{"formula": "YPtSn", "sg": "Pnma, #62", "case": "relaxed using the r2SCAN functional, b the shortest axis and c the longest", "xc": "HSE06", "mean Fermi velocity [×10⁵ m/s]": 6.74}
{"formula": "Pt2CuIn", "sg": "P4/mmm, #123", "case": "cell and coordinates from the r²SCAN meta-GGA", "xc": "r²SCAN + SOC", "mean Fermi velocity [×10⁵ m/s]": 7.81}